Computed values

La<sub>2</sub>CoSi [R3m, no. 160] by r2SCAN+rVV10 → heat of formation -0.4 eV/atom
zinc aluminate spinel [Fd-3m, no. 227] by HSEsol → heat of formation -2.9 eV/atom [measured: formation enthalpy -493.6 kcal/mol (gahnite, 298 K)]
LaAl<sub>3</sub>C<sub>3</sub>(0001) surface [P6<sub>3</sub>/mmc, no. 194] by r2SCAN+rVV10 → E<sub>vac</sub> − E<sub>F</sub> 2.1 eV
Os<sub>3</sub>Ir<sub>2</sub>ZnSi<sub>4</sub> [R-3m, no. 166], compare: mixture by PBEsol against the same mixture relaxed again → PBEsol energy relative to the mixture of competing phases 55 meV/atom
ScVO3 [Pnma], (021) surface by r²SCAN → surface energy γ 1.6 J/m²
Cd<sub>3</sub>Zn<sub>4</sub>Al<sub>4</sub>Se<sub>12</sub> [P1, no. 1] by r²SCAN → heat of formation -0.8 eV/atom
Mg<sub>2</sub>HgTe<sub>3</sub> [Cmc2<sub>1</sub>, no. 36] by r2SCAN+rVV10 → rigidity modulus 13 GPa, Young's modulus E 34 GPa
ZrIrSi [Pnma, no. 62] by PBEsol → V/N 16 Å³/atom
LaHoSiO<sub>4</sub>Te [Pbcm, no. 57] by r²SCAN → bulk modulus B<sub>0</sub> 111 GPa
FeNi2Te [Cmcm] by r²SCAN → maximum atomic magnetic moment μ<sub>max</sub> 3.16 Bohr magnetons, volume magnetization μ<sub>0M</sub> 0.78 T, absolute value of the spin polarization at E<sub>F</sub> 24 %, FM stabilisation energy against the most favourable competing order 11 meV per magnetic atom
CsLi<sub>2</sub>TaSi<sub>4</sub>O<sub>12</sub> [C2, no. 5] by r²SCAN → net magnetic moment μ 0.0 μB per atom
CsScTe<sub>2</sub> [R-3m, no. 166] by r2SCAN+rVV10 → weighted surface energy γ̄ (Wulff shape) 0.33 J/m², flatness of the crystal's equilibrium form 1, degree of elongation of the equilibrium particle shape 1.17, E<sub>f</sub> of a 5 nm nanoparticle -1.378 eV/atom
NaLa<sub>3</sub>O<sub>5</sub> [R-3m, no. 166] by r²SCAN → heat of formation -3.3 eV/atom
Co<sub>6</sub>Ge<sub>2</sub>B [Amm2, no. 38] by r²SCAN → maximum atomic magnetic moment μ<sub>max</sub> 1.49 Bohr magnetons, volume magnetization μ<sub>0M</sub> 0.00 T, absolute value of the spin polarization at E<sub>F</sub> 0.00 %, FM stabilisation energy against the most favourable competing order -11 meV per magnetic atom
Cu3Zn2TaO6 [C2/m] by HSE06 → calculated band gap 3.0 eV
GaAl<sub>3</sub>O<sub>6</sub> [R-3, no. 148] by derived from a search for surface states (r2SCAN) → semilocal E<sub>g</sub>(surface)/E<sub>g</sub>(bulk) 76 %
LiMg6V6O13 [R-3] by r²SCAN → crystallographic density D<sub>x</sub> 4.53 g/cc, formation energy with respect to competing phases 10 meV/atom, atomisation energy per atom 5.59 eV/atom
Ba<sub>2</sub>Pa<sub>2</sub>O<sub>7</sub> [Fd-3m, no. 227] by HSE06 → calculated direct band gap 2.72 eV
ZrPt<sub>8</sub>Si<sub>4</sub>(112) surface [I4/mmm, no. 139] by r²SCAN → surface energy γ 0.9 J/m²
Ca<sub>4</sub>Y<sub>4</sub>Mn<sub>3</sub>SnNb<sub>4</sub>O<sub>24</sub> [P1, no. 1] by r²SCAN → net magnetic moment μ 0.0 μB per atom
weberite-type La<sub>3</sub>TaO<sub>7</sub>(101) surface by r²SCAN → ionization energy 5.9 eV
HgCd<sub>6</sub>Te<sub>7</sub> [R3, no. 146] by r2SCAN+rVV10 → heat of formation -0.5 eV/atom
Mg<sub>3</sub>Sc<sub>6</sub>Zr<sub>2</sub>Te<sub>14</sub>Se<sub>2</sub> [R3m, no. 160] by r²SCAN → heat of formation -1.3 eV/atom
KAs [P212121] by HSE06 → calculated band gap 1.3 eV
CaMgSnSiP<sub>4</sub> [Pc, no. 7] by r²SCAN → V/N 24 Å³/atom
LaBi<sub>11</sub>AuTa<sub>3</sub>O<sub>28</sub> [P1, no. 1] by HSE06 → calculated band gap in the presence of spin-orbit coupling 1.84 eV, crystallographic density D<sub>x</sub> 9.16 g/cc, formation energy with respect to competing phases 53 meV/atom
BiW<sub>2</sub>Se<sub>3</sub>SBr<sub>2</sub>Cl [C2, no. 5] by HSEsol → net magnetic moment μ 0.0 μB per atom
Pd<sub>3</sub>CuAs<sub>8</sub> [R-3, no. 148], H<sub>i</sub> by r2SCAN+rVV10 → binding energy for single-H insertion -0.59 eV, effective volume of one added hydrogen atom 7.7 Å^3, ΔM<sub>tot</sub> of the cell on adding one H atom 0.00 Bohr magnetons
Bi<sub>2</sub>SF<sub>4</sub> [Cmc2<sub>1</sub>, no. 36] by HSE06 → calculated band gap 2.9 eV
Ti<sub>4</sub>SiC<sub>3</sub> MAX phase by r²SCAN → crystallographic density D<sub>x</sub> 4.59 g/cc, formation energy with respect to competing phases -2 meV/atom, atomisation energy per atom 6.72 eV/atom, N(E<sub>F</sub>) 0.35 per eV per atom [measured: density 4.59 g/cm³ (theoretical density from lattice parameters)]
Nb<sub>3</sub>Ni<sub>2</sub>Si(110) surface [Cmcm, no. 63], no spin by r²SCAN → E<sub>vac</sub> − E<sub>F</sub> 3.3 eV
MgPd2Al [Fm-3m], (110) surface by r²SCAN → E<sub>vac</sub> − E<sub>F</sub> 4.4 eV